compound & space group & system & functional & remark & result \\
\hline
hexagonal Pb$_{2}$Be$_{4}$O$_{7}$ & #186 & - & r2SCAN & - & ΔH$_{f}$ -2.23 eV/atom \\
Ca2CoTeO6 & P21/c & - & r2SCAN+U & - & magnetization M 0.00 Bohr magnetons per atom \\
rhombohedral BaSn(BO$_{3}$)$_{2}$ & #148 & - & HSE06 & - & cell volume per atom 12.9 Å3/atom \\
rhombohedral ScBr$_{3}$ & #167 & - & TASK & - & calculated E$_{g}$^dir − E$_{g}$ (TASK) 0.02 eV \\
CsBe2I5 & P31m & - & r2SCAN & - & r2SCAN-calculated ε$_{inf}$ 3.48 \\
MgZn4InAlO8 & Pm & (001) surface & r2SCAN & - & surface formation energy 0.63 J/m² \\
tetragonal AuBe$_{2}$ & #139 & - & PBEsol & - & cell volume per atom 11.1 Å3/atom \\
trigonal NaLi$_{3}$CaC$_{18}$As & #156 & - & r2SCAN & - & ΔH$_{f}$ -0.16 eV/atom \\
Li3NiIr5Zn & Amm2 & - & r2SCAN & - & magnetization M 0.00 Bohr magnetons per atom \\
tetragonal GeSiSe$_{4}$ & #82 & - & TASK & - & calculated E$_{g}$^dir − E$_{g}$ (TASK) 0.28 eV \\
orthorhombic TlAu$_{3}$S$_{2}$ & #46 & - & HSE06 & - & calculated band gap 1.20 eV \\
monoclinic K$_{3}$Bi$_{3}$Ti$_{4}$V$_{2}$O$_{18}$ & #3 & - & r2SCAN & - & shear modulus G 41 GPa; Young's modulus 102 GPa \\
Ru2Si & Fm-3m & - & r2SCAN & - & ΔH$_{f}$ -0.14 eV/atom \\
orthorhombic PbGa$_{2}$O$_{5}$ & #63 & wavelength: 355, thickness: 2000, diameter: 80, bias: 5, gap: HSE06, bands: semilocal, permittivity: 15 & HSE06, with r2SCAN's spin-orbit correction & with an input set by hand & calculated photodiode E$_{g}$ 2.36 eV \\
DyMg2S3 & P-3m1 & (10-12) surface & r2SCAN+rVV10 & - & work function Φ 2.46 eV \\
monoclinic Zn$_{3}$Te$_{2}$Se & #9 & - & strained cells' stresses (r2SCAN+rVV10) & - & longitudinal modulus M passed to AMSET 92 GPa \\